formula  symmetry  method  bulk modulus [GPa]
Hf3 Pd1  P4/mmm, #123  HSE06  122
RaPbTeO6  P312  PBEsol  79
Cl6 La1 Li2 Na1  R3, #146  PET-OMAD-S (machine-learned potential)  26
Mg6 O7 Zn1  Immm, #71  PBEsol  165